Formula; Space group; Theory; Free-carrier plasma frequency [eV]; rms band velocity at the Fermi level [×10⁵ m/s]; Product of resistivity and mean free path [×10⁻¹⁶ Ω m²]; Plasma frequency along the direction where it is lowest [eV]; Largest principal value of ωp [eV]; ρ0λ along the best axis [×10⁻¹⁶ Ω m²]
YCoRu2C (yttrium cobalt ruthenium carbide); P4/mmm, no. 123; r²SCAN; 3.29; 3.71; 19.3; 3.20; 3.47; 16.7